formula & space group & case & theory & remark & surface energy [J/m²] \\
\hline
Co2 Cu3 Zr3(10-10) & P-62m, hexagonal & 17.0-Å-thick slab & HSEsol & doubtful: it includes the strain energy of another functional's geometry & 2.35 \\